First-principles data

With r2SCAN, we obtain for SrGdSi₄N₇ (P6₃mc) a magnetic polarization J of 0.52 T.
Calculations on rock-salt HfC (Fm-3m) with r2SCAN yield an rms vibrational amplitude of hafnium along a single axis at T = 298 K of 0.046 Å and an rms vibrational amplitude of carbon along a single axis at T = 298 K of 0.058 Å.
With r2SCAN, we obtain for BaTe3O7 (P21/c) (at 300 K) a phonon frequency at 50% of cumulative κ_lat (grain size 100 nm) of 37 cm^-1 and a phonon frequency at 90% of cumulative κ_lat (grain size 100 nm) of 284 cm^-1.
Calculations on electrons as charge carriers in Ba₄Hf₃O₁₀ (I4/mmm) with HSE06+SOC yield an absolute Seebeck coefficient S(T = 300 K) at doping level N = 1e+18 cm⁻³ of -483 uV/K, an absolute Seebeck coefficient S(T = 300 K) at doping level N = 1e+19 cm⁻³ of -292 uV/K, an absolute Seebeck coefficient S(T = 300 K) at doping level N = 1e+20 cm⁻³ of -152 uV/K and an absolute Seebeck coefficient S(T = 300 K) at doping level N = 1e+21 cm⁻³ of -45 uV/K.
Calculations on Sn₇GeO₁₆ (Immm) with r2SCAN yield an average on-site force constant of Sn of 430 N/m, an average on-site force constant of Ge of 331 N/m and an average on-site force constant of O of 246 N/m.
Calculations on free holes in Sr₂LaBiO₆ (R3̄) with HSE06+SOC yield an absolute Seebeck coefficient S(T = 900 K) at doping level N = 1e+18 cm⁻³ of 842 uV/K, an absolute Seebeck coefficient S(T = 900 K) at doping level N = 1e+19 cm⁻³ of 644 uV/K and an absolute Seebeck coefficient S(T = 900 K) at doping level N = 1e+21 cm⁻³ of 250 uV/K.
Calculations on La(CN₂)F (Cmcm) with r2SCAN yield an rms vibrational amplitude of lanthanum along a single axis at T = 298 K of 0.076 Å, an rms vibrational amplitude of carbon along a single axis at T = 298 K of 0.083 Å, an rms vibrational amplitude of nitrogen along a single axis at T = 298 K of 0.093 Å and an rms vibrational amplitude of fluorine along a single axis at T = 298 K of 0.108 Å.
Calculations on NiPd₃Si₄ (P2₁/m) (600 K) with r2SCAN (remark: metallic, and in good metals electrons carry most of the heat; by r2SCAN, their part is 44 W/(m K) at 300 K; the lattice part leaves out scattering by electrons, so may be too high) yield a lattice contribution to the thermal conductivity of 2.4 W m⁻¹ K⁻¹, an isotopically pure κph of 2.4 W m⁻¹ K⁻¹, a phonon thermal conductivity for a grain size of 100 nm of 1.9 W m⁻¹ K⁻¹, a lattice heat diffusivity of 0.85 mm²/s, an isochoric heat capacity per unit volume of 2.86 MJ/(m³ K) and a heat-capacity-weighted anharmonic phonon linewidth as a percentage of frequency of 3.7.
Calculations on Ba2Hf3Se8 (C2/m) with r2SCAN+rVV10 and r2SCAN yield an effective longitudinal optical phonon frequency of 23 meV.
With HSE06+SOC, we obtain for electrons as charge carriers in Ga₄Sb₃As (P4̄3m) an absolute Seebeck coefficient S(T = 300 K) at doping level N = 1e+18 cm⁻³ of -246 uV/K, an absolute Seebeck coefficient S(T = 300 K) at doping level N = 1e+19 cm⁻³ of -89 uV/K and an absolute Seebeck coefficient S(T = 300 K) at doping level N = 1e+20 cm⁻³ of -31 uV/K.
With r2SCAN+rVV10 and r2SCAN, we obtain for Se₂S (P2₁) a C46 of -0.3 GPa.
With r2SCAN+U, we obtain for CrSn(PO₄)₂ (P2₁/m) (600 K) a median phonon MFP for thermal transport of 16 nm, a median group speed of heat-conducting phonon modes of 2.8 km/s and a median phonon scattering time for heat-carrying modes of 5.3 ps.
With r2SCAN, we obtain for B8 aluminum arsenide a 298 K rms displacement ⟨u_c²⟩^(1/2) of aluminum atoms of 0.095 Å, an rms displacement of Al perpendicular to c at 298 K of 0.101 Å, a 298 K rms displacement ⟨u_c²⟩^(1/2) of arsenic atoms of 0.090 Å and an rms displacement of As perpendicular to c at 298 K of 0.080 Å.
Calculations on Li₄NCl (R3̄m) (300 K) with r2SCAN yield a median phonon MFP for thermal transport of 7.3 nm, a median group speed of heat-conducting phonon modes of 3.8 km/s and a median phonon scattering time for heat-carrying modes of 2.1 ps.
With r2SCAN+rVV10 and r2SCAN, we obtain for Cu4HfTe4 (I-42m) a longitudinal e_max of 0.01 C/m², a longitudinal piezoelectric d constant maximised over direction of 0.1 pC/N, a maximum shear piezoelectric response d_shear of 0.8 pC/N, an unsigned hydrostatic piezo coefficient dh of 0.0 pC/N, a highest longitudinal piezoelectric coefficient g of 0.9 mV m/N and a highest electromechanical coupling constant K² (thickness mode) of 0.0 %.
Calculations on ZnSnF₄ (P1̄) with r2SCAN yield an ion-clamped dielectric constant of 3.16, an ε_ion of 26.6, a refr. index of 1.78, a linear birefringence of 0.098, a reflectance in the transparent region below the gap of 0.078 and an electronic part of the polarisability (αel) of 8.17 Å³ per formula unit.